| Formula | Case | Method | Remark | Result |
|---|---|---|---|---|
| clean ruthenium (0001) surface | reaction RuO4 → RuO3* + O* at a full inhibitor layer of butyltrihydroxysilane (bound by Si(nBu)(OH)3 → SiC4H11O3* + ½ H2; 5.1 per nm²), 1.57 nm² of surface per supercell | r2SCAN+rVV10 | not checked against measurements; from a constrained structure, not a true saddle | ΔE‡ relative to the separated reactants -3.22 eV; transition-state energy difference between the inhibited and uninhibited surfaces (inhibited − uninhibited, each at its best site) 2.05 eV |
| F-terminated amorphous HfO2 (6.7 F nm⁻²) | reaction HfCl4 → HfCl4* (between the inhibitors) at a full inhibitor layer of aniline (bound by aniline → aniline*; 3.3 per nm²), less one molecule per cell,, 1.19 nm² of surface per supercell | optB88-vdW//r2SCAN+rVV10 | not checked against measurements; a lower path may exist; one patch of a glass that a learned potential made; the slab has a lower form; the top may be a constrained point on the way into the layer | ΔE‡ relative to the separated reactants -0.78 eV; energy barrier with respect to the adsorbed state 0.48 eV |
| bare W(110) | reaction [C4H9S]* + MoF6 → F* + [C4H9S]MoF5* at a full inhibitor layer of butanethiol (bound by BuSH → C4H9S* + ½ H2; 6.1 per nm²), 1.48 nm² cell | rev-vdW-DF2//r2SCAN+rVV10 | not checked against measurements; the top may be a constrained point on the way into the layer | ΔE‡ relative to the separated reactants 1.27 eV |
| bare Cu(111) | reaction Ru(PhEt)(Et-chd) → Ru(PhEt)* + Et-chd* (Ru(PhEt)(Et-chd) = (1-ethyl-1,4-cyclohexadiene)(ethylbenzene)ruthenium) at a full inhibitor layer of acetic acid (bound by AcOH → C2H3O2* + ½ H2; 6.7 per nm²), 1.48 nm² cell | r2SCAN+rVV10 | not checked against measurements; a surface atom is drawn up, over an unknown barrier; from a constrained structure, not a true saddle | ΔE‡ relative to the separated reactants 2.54 eV; energy barrier with respect to the adsorbed state 3.14 eV; transition-state energy difference between the inhibited and uninhibited surfaces (inhibited − uninhibited, each at its best site) 2.81 eV |
| clean TiN(100) | reaction [C3H3N2]* + Ru(tmm)(CO)3 → [C3H3N2]Ru(tmm)(CO)2* + CO (Ru(tmm)(CO)3 = tricarbonyl(trimethylenemethane)ruthenium) at a full inhibitor layer of imidazole (bound by imidazole → C3H3N2* + ½ H2; 3.9 per nm²), 1.78 nm² of surface per supercell | r2SCAN+rVV10 | not checked against measurements; a higher saddle may lie on the way; from a constrained structure, not a true saddle; its electronic state is in doubt; other bonds change too; the top may be a constrained point on the way into the layer | ΔE‡ relative to the separated reactants 0.96 eV |